r²SCAN run on TiAg2In [Fm-3m] finished: density of states within about 0.2 eV of the Fermi energy = 0.555 states/eV per atom, average vF = 3.979 10⁵ m/s, direction-averaged Drude plasma frequency = 3.975 eV, ρ0λ averaged over transport directions = 13.90 10⁻¹⁶ Ω m²
LDA run on Cu3Au-type PtNi₃, +2% biaxial strain in (110), no Poisson relaxation finished: density of states within about 0.2 eV of the Fermi energy = 1.782 states/eV per atom, average vF = 2.371 10⁵ m/s, spin polarization near the Fermi level = -53.82 %, largest local spin magnetic moment μ_spin = 0.609 μB, strain energy Es = 15.65 meV atom⁻¹, mean in-plane normal stress in the tension-positive convention = 10.58 GPa
PBEsol run on Sc₃GaO [P6₃/mmc, #194] finished: density of states within about 0.2 eV of the Fermi energy = 1.039 states/eV per atom, Voigt–Reuss–Hill shear modulus = 65.25 GPa, VRH-averaged elastic modulus E = 160.0 GPa, energy relative to the Pm-3m phase = 69.52 meV atom⁻¹, νH = 0.226, polycrystalline P-wave velocity = 6.377 km/s
r²SCAN run on LuMn2Si2 [I4/mmm] finished: density of states within about 0.2 eV of the Fermi energy = 0.522 states/eV per atom, spin polarization near the Fermi level = -28.61 %, largest local spin magnetic moment μ_spin = 2.331 μB
LDA (VWN) run on CoIn2SnBi [P3m1] finished: density of states within about 0.2 eV of the Fermi energy = 0.614 states/eV per atom
HSE06 run on Cr₇Ge [Pm-3, #200] finished: density of states within about 0.2 eV of the Fermi energy = 0.436 states/eV per atom
r²SCAN run on TiIrPt [P6₃/mmc, #194] finished: density of states within about 0.2 eV of the Fermi energy = 0.575 states/eV per atom, direction-averaged Drude plasma frequency = 4.027 eV, in-plane Drude plasma frequency = 3.738 eV, c-axis unscreened plasma energy = 4.552 eV, ρ0λ averaged over transport directions = 13.66 10⁻¹⁶ Ω m², ρλ figure of merit for basal-plane transport = 17.08 10⁻¹⁶ Ω m²
PBEsol run on NbTiN [P31m] finished: density of states within about 0.2 eV of the Fermi energy = 0.469 states/eV per atom, Voigt–Reuss–Hill shear modulus = 124.6 GPa, VRH-averaged elastic modulus E = 320.1 GPa, second-order elastic constant C11 = 418.2 GPa, second-order elastic constant C12 = 173.3 GPa, second-order elastic constant C13 = 154.0 GPa